DFT (r2SCAN) run on Co5CrTi6 in Cmmm finished: shear modulus G = 86 GPa, modulus of elasticity = 219 GPa
r²SCAN+rVV10 run on SrCo2Ge2 in I4/mmm finished: shear modulus G = 57 GPa, modulus of elasticity = 135 GPa
DFT (r2SCAN) run on Hf3CAs in Cmcm finished: shear modulus G = 104 GPa, modulus of elasticity = 260 GPa
DFT (r2SCAN) run on Ir3NiNp2 in R-3m finished: shear modulus G = 79 GPa, modulus of elasticity = 209 GPa
DFT (r2SCAN) run on NbZr4C5 in C2/m finished: shear modulus G = 187 GPa, modulus of elasticity = 448 GPa
DFT (r2SCAN) run on PtLaI in P213 finished: shear modulus G = 10 GPa, modulus of elasticity = 28 GPa
DFT (r2SCAN) run on SnGdTe in P4/nmm finished: shear modulus G = 35 GPa, modulus of elasticity = 86 GPa
DFT (r2SCAN) run on D011 Al3Ni finished: shear modulus G = 74 GPa, modulus of elasticity = 185 GPa [experimental value: Young's modulus 138 GPa (single crystal, whisker, along its axis, median)]
DFT (r2SCAN) run on Ga3Ho2Si in P6/mmm finished: shear modulus G = 68 GPa, modulus of elasticity = 163 GPa
DFT (r2SCAN) run on PaSc2Fe in Cmcm finished: shear modulus G = 42 GPa, modulus of elasticity = 106 GPa
DFT (r2SCAN) run on SnBe2SiP4 in I-4 finished: shear modulus G = 63 GPa, modulus of elasticity = 154 GPa
r²SCAN+rVV10 run on AlHg2CuS4 in I-4 finished: shear modulus G = 23 GPa, modulus of elasticity = 62 GPa
DFT (r2SCAN) run on SnIrLa3 in Pnma finished: shear modulus G = 13 GPa, modulus of elasticity = 35 GPa
DFT (r2SCAN) run on ReZrSi in P-62m finished: shear modulus G = 139 GPa, modulus of elasticity = 345 GPa
DFT (r2SCAN) run on Ni13Fe3 in Im-3m finished: shear modulus G = 106 GPa, modulus of elasticity = 272 GPa
DFT (r2SCAN) run on HfScSbO6 in P312 finished: shear modulus G = 88 GPa, modulus of elasticity = 225 GPa
DFT (r2SCAN) run on Ga5La3GeO14 in P3 finished: shear modulus G = 50 GPa, modulus of elasticity = 135 GPa
DFT (r2SCAN) run on CoVSi in Pnma finished: shear modulus G = 122 GPa, modulus of elasticity = 302 GPa
DFT (r2SCAN) run on Pd4Cu3 in C2/m finished: shear modulus G = 48 GPa, modulus of elasticity = 131 GPa
DFT (r2SCAN) run on Y6As5S in C2/m finished: shear modulus G = 59 GPa, modulus of elasticity = 144 GPa
DFT (r2SCAN) run on InPtSr in Pnma finished: shear modulus G = 28 GPa, modulus of elasticity = 74 GPa
DFT (PBEsol) run on La2In in P63/mmc finished: shear modulus G = 17 GPa, modulus of elasticity = 46 GPa
r²SCAN+rVV10 run on MgAg2SiSe4 in Pc finished: shear modulus G = 13 GPa, modulus of elasticity = 37 GPa
DFT (r2SCAN) run on Zr4Fe4Si7 in I4/mmm finished: shear modulus G = 116 GPa, modulus of elasticity = 281 GPa